Q: What does DFT (LDA) give for BiSc2SbTe6 [#6]?
A: The computed Eg (direct) is 0.847 eV.

Q: What does HSE12s give for a rubidium bisulfide(010) slab [#11] (5.0 Å slab)?
A: The computed Eg (direct) is 4.005 eV.